DFT results

cubic Co1 Si2 (space group No. 225), Ni diffusion via vacancies, initial configuration Ni on Si site plus V(Si), ground-state pair has Ni shifted to the Co site | optB86b-vdW on r²SCAN geometries (remark: the same calculation in r2SCAN missed its lab check; an upper bound; a lower path may be missing) | extrinsic diffusion activation energy (fixed vacancy concentration): 1.46 eV